Calculated properties

Task: estimate the DFT (PBEsol) result for the (010) surface of Pd5PtGe3 (Amm2) (11.5 Å film).
Answer: work function 4.76 eV

Task: estimate the optB86b-vdW result for the (1 0 0) facet of β-Sn (17.5-Å-thick slab).
Answer: work function 4.18 eV
Experimentally, it has a work function of 4.4 eV ((100) face).

Task: estimate the DFT (PBEsol) result for a (100)-oriented film of FeMnB$_{2}$ (~7 Å thick, indexed on the ordered crystal's axes, outermost Fe replaced by Ru).
Answer: work function 4.98 eV

Task: estimate the DFT (LDA) result for the (0 0 1) facet of MoW$_{2}$Si$_{6}$ (Immm, #71) (14.5-Å-thick slab).
Answer: work function 5.15 eV

Task: estimate the DFT (r2SCAN) result for the (0 0 1) facet of ordered W$_{0.5}$Mo$_{0.5}$ (Imma, #74) (8.9-Å-thick slab).
Answer: work function 4.76 eV

Q: What does DFT (PBE) give for the (11$\bar{2}$0) facet of CuIr (P$\bar{6}$m2, #187) (5.3-Å-thick slab)?
A: The work function is 5.03 eV.

Task: estimate the DFT (PBEsol) result for Al substituting for Ge in a sheet of GeTiO3 (1 in 6) (remark: doubtful).
Answer: work function 4.38 eV

Q: What does DFT (PBE) give for the (0 0 1) facet of MnP-type PdGe (9.5-Å-thick slab)?
A: The work function is 4.56 eV.

Q: What does PW91 give for the (110) surface of Mn2CoNi (P4/mmm) (8.1 Å film)?
A: The work function is 4.40 eV.

Q: What does rSCAN give for the (110) surface of Ba3Sr (Fm-3m) (6.8 Å film)?
A: The work function is 2.53 eV.

Q: What does DFT (PBE) give for the (0 1 0) facet of HgPd$_{2}$Pt (C2/m, #12) (7.3-Å-thick slab)?
A: The work function is 4.74 eV.

Q: What does DFT (r2SCAN) give for the (0 0 1) facet of Pd$_{3}$Ti$_{2}$ (Cmcm, #63) (6.9-Å-thick slab)?
A: The work function is 4.32 eV.

Task: estimate the optB88-vdW result for a (110)-oriented film of CdPtY (roughly 8 Å in thickness, outermost Cd sites occupied by Hg).
Answer: work function 3.43 eV

Task: estimate the DFT (LDA) result for the (1 1 0) facet of Fe$_{2}$AlSi (Fm$\bar{3}$m, #225) (7.9-Å-thick slab) (remark: doubtful).
Answer: work function 5.07 eV

Q: What does DFT (PBE) give for the (11$\bar{2}$0) facet of PtSeTe (P$\bar{3}$m1, #164) (5.9-Å-thick slab)?
A: The work function is 5.16 eV.

Task: estimate the DFT (r2SCAN) result for the (110) surface of AgAl3 (P2/c) (14.3 Å film).
Answer: work function 4.26 eV

Q: What does DFT (PBEsol) give for the (1 1 0) facet of MoTiN (I4$_{1}$md, #109) (7.4-Å-thick slab)?
A: The work function is 3.56 eV.

Q: What does DFT (PBEsol) give for the (1 0 0) facet of ZrHfN (Cmmm, #65) (7.5-Å-thick slab)?
A: The work function is 3.57 eV.

Task: estimate the r²SCAN+SOC result for the (0 1 0) facet of orthorhombic PtSi (3.6-Å-thick slab).
Answer: work function 5.15 eV
As measured, PtSi (Pnma) has a work function of 5.4 eV (approximate mid-value of reported values).

Q: What does r²SCAN+rVV10 give for the (10-10) surface of FePd (P63/mmc) (9.3 Å film)?
A: The work function is 4.77 eV.

Task: estimate the DFT (r2SCAN) result for a (100)-oriented film of InAg (~7 Å thick, indexed on the ordered crystal's axes, outermost In replaced by Sn).
Answer: work function 4.27 eV

Q: What does r²SCAN+rVV10 give for the (1 0 0) facet of Cu2Sb-type Fe$_{2}$As (9.2-Å-thick slab) (remark: doubtful)?
A: The work function is 4.74 eV.

Q: What does DFT (PBE) give for the (100) surface of TaWMo (Fmm2) (8.0 Å film)?
A: The work function is 4.06 eV.

Task: estimate the DFT (LDA) result for the (1 1 1) facet of Co (Fm$\bar{3}$m, #225) (16.0-Å-thick slab).
Answer: work function 5.40 eV
Experimentally, Co (fcc, Fm-3m) has a work function of 5 eV.